Calculated properties

## zinc-blende gallium bismide(110) surface, 4.5 Å film
PBEsol results
surface energy: 0.36 J/m²

## 1T-platinum ditelluride(10-10) surface, 7.0 Å film
PBE+D3(BJ)-ATM results
surface energy: 0.68 J/m²

## PdNi2(010) surface (space group Immm), 5.3 Å film
PET-OMat-S (machine-learned potential) results
surface energy: 2.04 J/m²

## InGaO3(0001) surface (space group R-3), 18.8 Å film
PW91 results
remark: doubtful: it includes the strain energy of another functional's geometry
surface energy: 1.08 J/m²